First-principles data

- hexagonal TiCu$_2$Al [P6$_3$/mmc], biaxially strained by +1.5% in the (0001) plane: r2SCAN-L density of states within about 0.2 eV of the Fermi level 0.439 states/eV per atom, energy relative to the unstrained cell 4.432 meV/atom, mean in-plane stress, positive in tension 4.466 GPa
- tetragonal V$_2$Ir$_3$Zn [P4/mmm], 1.5 GPa: DFT (r2SCAN) density of states within about 0.2 eV of the Fermi level 0.851 states/eV per atom
- rhombohedral Fe$_3$Ni$_2$ [R$\bar{3}$m]: DFT-PBEsol (remark: doubtful) density of states within about 0.2 eV of the Fermi level 1.420 states/eV per atom, spin polarisation near the Fermi level -20.98 %, largest spin moment on one atom 1.285 μB [experiment: Fe0.6Ni0.4 (alloy, Fm-3m): ordered moment 2.44 μB (polycrystal, for Fe, 298 K, disordered, neutron scattering)]
- monoclinic Y$_2$Cr$_2$Si$_3$ [C2/m]: vdW-DF3-opt1 density of states within about 0.2 eV of the Fermi level 0.706 states/eV per atom
- MnNiGa2 [P4/mmm]: WC density of states within about 0.2 eV of the Fermi level 0.430 states/eV per atom, mean Fermi velocity 4.178 10⁵ m/s, spin polarisation near the Fermi level -26.38 %, largest spin moment on one atom 2.201 μB, magnetocrystalline anisotropy (positive for an easy axis) 0.113 meV/atom, magnetocrystalline anisotropy per volume (positive for an easy axis) 1.452 MJ/m³
- tetragonal AlNi$_6$Ga [P4/mmm]: DFT-PBEsol density of states within about 0.2 eV of the Fermi level 0.919 states/eV per atom, spin polarisation near the Fermi level -38.56 %, largest spin moment on one atom 0.247 μB
- Ba2RuFeO6 [Fm-3m]: WC density of states within about 0.2 eV of the Fermi level 0.725 states/eV per atom, spin polarisation near the Fermi level 57.57 %, largest spin moment on one atom 3.630 μB
- hexagonal AlB$_2$ [P6/mmm], strained +3.6% in shear between [11$\bar{2}$0] and [1$\bar{1}$00]: DFT (r2SCAN) density of states within about 0.2 eV of the Fermi level 0.116 states/eV per atom, energy relative to the unstrained cell 8.778 meV/atom, shear stress 9.018 GPa
- rhombohedral Zn$_4$Se$_3$ [R$\bar{3}$m]: rev-vdW-DF2 density of states within about 0.2 eV of the Fermi level 0.418 states/eV per atom
- tetragonal BiO$_2$ [I4$_1$/amd]: WC density of states within about 0.2 eV of the Fermi level 0.272 states/eV per atom
- rhombohedral HfPd$_4$Al$_3$ [R$\bar{3}$m], biaxially strained by -1% in the (0001) plane: DFT (r2SCAN) density of states within about 0.2 eV of the Fermi level 0.460 states/eV per atom, energy relative to the unstrained cell 2.023 meV/atom, mean in-plane stress, positive in tension -2.134 GPa
- Fe3NiSi4 [R3]: vdW-DF2 density of states within about 0.2 eV of the Fermi level 0.365 states/eV per atom, spin polarisation near the Fermi level -48.77 %, largest spin moment on one atom 0.656 μB